Formula & Space group & System & Method & Remark & ΔE relative to the Pmmm configuration [meV/atom] \\
\hline
ordered Sc$_{0.75}$Ga$_{0.25}$N & No. 15 & - & vdW-DF-cx & doubtful: it includes the strain energy of another functional's geometry & 2.032 \\
IrNi$_{2}$Cu & No. 123 & - & optB88-vdW & doubtful: it includes the strain energy of another functional's geometry & 65.95 \\
Sc2In3AlN6 & Fmmm & Fmmm order with 67% unlike pairs & PBE0 & doubtful: it includes the strain energy of another functional's geometry & -2.712 \\
ordered Hf$_{0.375}$Ti$_{0.625}$N & No. 99 & - & LDA & doubtful: it includes the strain energy of another functional's geometry & -3.322 \\